Within TM, the Sc-Ni compound Sc2Ni (space group Fd-3m) (remark: doubtful: it includes the strain energy of another functional's geometry) is found to have a formation enthalpy of -0.30 eV atom⁻¹.
Within mBEEF, D019 Ni3In is found to have an electronic density of states near the Fermi level (within about 0.4 eV) of 0.682 states/eV per atom, a spin polarization around the Fermi energy of -41.55 % and a maximum spin magnetic moment on a single atom of 0.428 μB.